Simulation summary

near-interface C_O with added H in a-SiO2/a-InGaZnO4 (model 2), 3.7 Å into the amorphous InGaZnO4 from interface 1 by TASK (remark: one site in one model; a metastable level in HSE06; the glass itself may hold the carrier; includes a wider rearrangement of the stack; an unsure charge correction; the same calculation in HSE06 missed its lab check) → defect level (+3/+2) above EV of a-InGaZnO4 2.15 eV